First-principles data

Crystal & Space group & Case & Method & Bulk modulus [GPa] \\
\hline
As2CoEuIr & #119 & - & r2SCAN meta-GGA & 76 \\
thallium gallium ditelluride & #140 & - & r2SCAN meta-GGA & 25 \\
InLaSe5SrZn & #36 & - & r2SCAN+rVV10 & 60 \\
LuBeSn & P63/mmc & - & r2SCAN meta-GGA & 83 \\
K2ThF6 & P-62m & - & r2SCAN meta-GGA & 50 \\
CaPt5Zn2 & #139 & - & r2SCAN meta-GGA & 172 \\
GaHfNi & #187 & - & DFT (PBE) & 141 \\
B4LaNi & #65 & - & r2SCAN meta-GGA & 163 \\
AlF6Mo & #225 & - & DFT (PBE) & 108 \\
NiPdSi & #62 & spin-paired calculation & r2SCAN meta-GGA & 203 \\
GePdS & #31 & - & r2SCAN+rVV10 & 122 \\
LuFe2Si2 & Pbcm & - & r2SCAN meta-GGA & 134 \\
Pd3PtSn2Tm2 & #160 & - & DFT (PBE) & 115 \\
Cl4CuSc & #63 & - & r2SCAN meta-GGA & 29 \\
B2HfNi & #62 & - & r2SCAN meta-GGA & 244 \\
B4C4EuTh & #83 & - & r2SCAN meta-GGA & 176 \\